Computed values

r2SCAN gives Ag2 Mg2 O6 Te1 in C2/m (600 K) a frequency below which heat is carried in 100 nm grains (50%) of 98 cm-1 and a frequency below which heat is carried in 100 nm grains (90%) of 264 cm-1.
r2SCAN+rVV10 and PBEsol+U gives In2 Mn1 S2 Se2 in C2 (remark: signs depend on the cell's orientation) a piezoelectric stress coefficient (e34) of 0.18 C/m² and a piezoelectric stress coefficient (e36) of 0.08 C/m².
r2SCAN+rVV10 and r2SCAN predicts that Ag3 Nb1 Te4 in P-43m has a largest shear thickness coupling k2 of 2.1 %, a largest clamped film e31f of 0.16 C/m² and a largest harvesting figure of 0.35 GPa.
r2SCAN and HSE06 predicts that marcasite LiO2 in Pnnm has a strongest infrared line of 362 cm-1, a strongest infrared line's intensity of 256 km/mol, a total infrared intensity of 655 km/mol and a highest polar longitudinal frequency of 577 cm-1.
r2SCAN+SOC gives valence-band holes in beta-LiGaO2 a Seebeck coefficient at 300 K (doping 1e+18 per cm³) of 607 μV/K, a Seebeck coefficient at 300 K (doping 1e+19 per cm³) of 410 μV/K, a Seebeck coefficient at 300 K (doping 1e+20 per cm³) of 226 μV/K and a Seebeck coefficient at 300 K (doping 1e+21 per cm³) of 112 μV/K.
r2SCAN+SOC predicts that electron carriers in As1 Au2 Ba4 P1 in P2/m (remark: The undoped crystal's own electrons and holes change the coefficient by 10 μV/K or more up to 10¹⁸ per cm³ at 600 K and up to 10¹⁹ at 900 K, and the second set's often at heavier doping and lower temperature too. Those values hang on the gap, and on giving electrons and holes the same relaxation time. r2SCAN usually makes a gap too narrow. HSE06 gives these bands a gap of 0.93 eV) has a Seebeck coefficient at 300 K (doping 1e+18 per cm³) of -429 μV/K, a Seebeck coefficient at 300 K (doping 1e+19 per cm³) of -244 μV/K, a Seebeck coefficient at 300 K (doping 1e+20 per cm³) of -98 μV/K and a Seebeck coefficient at 300 K (doping 1e+21 per cm³) of -29 μV/K.
r2SCAN+SOC gives valence-band holes in As3 Br1 O6 Pb2 in P21/m a highest power factor over relaxation time (300 K) of 6.6 ×10¹⁰ W/(m K² s), a highest power factor over relaxation time (600 K) of 8.5 ×10¹⁰ W/(m K² s) and a highest power factor over relaxation time (900 K) of 11 ×10¹⁰ W/(m K² s).
r2SCAN+rVV10 predicts that In4 P4 S1 Zn1 in R3m (600 K) has a median free path (heat carriers) of 76 nm, a median speed (heat carriers) of 2.4 km/s and a median lifetime (heat carriers) of 29 ps.
r2SCAN+rVV10 gives As4 Ga4 Hg1 Se1 in R3m (300 K) a lattice thermal conductivity (a) of 5.0 W/(m K), a lattice thermal conductivity (b) of 5.0 W/(m K) and a lattice thermal conductivity (c) of 0.87 W/(m K).
r2SCAN predicts that La2O2Te in I4/mmm has a rms displacement along one axis at 0 K (La) of 0.034 Å, a rms displacement along one axis at 0 K (O) of 0.057 Å and a rms displacement along one axis at 0 K (Te) of 0.041 Å.
r2SCAN+U+rVV10 predicts that Mn(H2PO4)2·2H2O in P21/c has a mean phonon frequency (Mn) of 182 cm-1, a mean phonon frequency (H) of 1642 cm-1, a mean phonon frequency (P) of 632 cm-1 and a mean phonon frequency (O) of 486 cm-1.
PBEsol+SOC gives Au6 Ca2 Ge3 in P-62m a resistivity rise at 300 K of 0.34 % per K, a resistivity at 77 K of 12 μΩ cm, a resistivity of 8nm wire along best of three axes at 300 K of 37 μΩ cm, a current weighted mean free path at 300 K of 5.1 nm, a Drude lifetime at 300 K of 7.3 fs and an electronic thermal conductivity by Wiedemann Franz at 300 K of 13 W/(m K).